Simulation summary

Within TM, a neutral vacant S site (VS) (site 5 of 5) in trigonal Hf2Sn2S5Se3 (space group #156) (48-atom supercell) (remark: doubtful: the moment doesn't fit the electron count, so bands are partly filled on this k-mesh) is found to have a cell spin magnetic moment of 1.46 μB and a highest spin magnetic moment among all atomic sites of 0.201 μB. Within r2SCAN, Na substituting for Ta in B-Ta2O5 (space group C2/c) (1 in 8) is found to have a cell spin magnetic moment of 4 μB and a highest spin magnetic moment among all atomic sites of 1.255 μB. A neutral vacant Cs site (VCs) (8-fold site) in tetragonal Cs3CdCl5 (space group #140) (36-atom supercell) was studied in r2SCAN, where its cell spin magnetic moment equals 1 μB and its highest spin magnetic moment among all atomic sites equals 0.301 μB. Neutral antisite Cu on the Ga sublattice (CuGa) in rhombohedral CuGaSi2O6 (space group #146) (40-atom supercell) was studied in r²SCAN+rVV10, where its cell spin magnetic moment equals 2 μB and its highest spin magnetic moment among all atomic sites equals 0.389 μB. Within r²SCAN-L, a Nb dopant on a Hf site (NbHf) in cubic MnHfF6 (space group #225) (1/4 substitution) is found to have a cell spin magnetic moment of 21 μB and a highest spin magnetic moment among all atomic sites of 4.633 μB. Within r²SCAN+rVV10, Sn substituting for Cr in CrVMoO7 (space group P-1) (1 in 4) is found to have a cell spin magnetic moment of 10 μB and a highest spin magnetic moment among all atomic sites of 2.531 μB. Within r2SCAN, a Bi dopant on a Te site (BiTe) (site 1 of 3) in monoclinic Cd4Hg4S5Te3 (space group #6) (1/6 substitution) (remark: doubtful: the moment doesn't fit the electron count, so bands are partly filled on this k-mesh) is found to have a cell spin magnetic moment of 0.667 μB and a highest spin magnetic moment among all atomic sites of 0.174 μB. Within LDA, an Ag dopant on a Cd site (AgCd) (site 1 of 2) in monoclinic Mg2CdZnO4 (space group #6) (1/4 substitution) is found to have a cell spin magnetic moment of 1 μB and a highest spin magnetic moment among all atomic sites of 0.334 μB. Within r2SCAN, a Hf dopant on an Y site (HfY) in orthorhombic CsYZnTe3 (space group #63) (1/6 substitution) is found to have a cell spin magnetic moment of 1 μB and a highest spin magnetic moment among all atomic sites of 0.574 μB. A Se dopant on a Br site (SeBr) in tetragonal Cs2SCl4Br2 (space group #139) (1/8 substitution) was studied in HSE06, where its cell spin magnetic moment equals 1 μB and its highest spin magnetic moment among all atomic sites equals 0.489 μB. Within MS1, Ge substituting for Bi (8-fold site) in Bi3O4Br (space group P4/mmm) (1 in 12) is found to have a cell spin magnetic moment of 1 μB and a highest spin magnetic moment among all atomic sites of 0.375 μB. Within rev-vdW-DF2, a Cl dopant on a S site (ClS) in monoclinic SrS2 (space group #15) (1/16 substitution) (remark: doubtful) is found to have a cell spin magnetic moment of 0.333 μB and a highest spin magnetic moment among all atomic sites of 0.086 μB. A Zr dopant on a Sc site (ZrSc) in monoclinic LiSc2RuO6 (space group #14) (1/8 substitution) was studied in PBEsol (remark: not the ground state), where its cell spin magnetic moment equals 11 μB and its highest spin magnetic moment among all atomic sites equals 1.533 μB. Within r²SCAN+D3(BJ)-ATM, Au substituting for Cd in chalcopyrite CdSiAs2 (space group I-42d) (1 in 10) is found to have a cell spin magnetic moment of 0.926 μB and a highest spin magnetic moment among all atomic sites of 0.143 μB. A neutral vacant Tl site (VTl) in cubic MgTlF3 (space group #221) (40-atom supercell) was studied in r2SCAN (remark: doubtful), where its cell spin magnetic moment equals 0.420 μB and its highest spin magnetic moment among all atomic sites equals 0.062 μB. Within HSE06, Te substituting for Sb (site 3 of 3) in In2Ga2AsSb3 (space group Pm) (1 in 12) (remark: doubtful) is found to have a cell spin magnetic moment of 0.000 μB and a highest spin magnetic moment among all atomic sites of 0.000 μB.